Calculated properties

Compound  Space group  Functional  Result
LiPdAl2  Fm-3m  DFT-r2SCAN  ρ$_{calc}$ 4.99 g/cm³; energy relative to competing phases -24 meV per atom; cohesive energy E$_c$ 3.87 eV per atom; DOS(E$_F$) 0.22 per eV per atom
KMgP  P4/nmm  r²SCAN+rVV10  ρ$_{calc}$ 2.13 g/cm³; energy relative to competing phases -172 meV per atom; cohesive energy E$_c$ 2.91 eV per atom
Li$_2$NiC  P6/mmm  r²SCAN+rVV10  average volume per atom 11.7 A^3/atom
TlPSe2S  #71  r²SCAN+rVV10  ρ$_{calc}$ 5.38 g/cm³; energy relative to competing phases 7 meV per atom; cohesive energy E$_c$ 3.18 eV per atom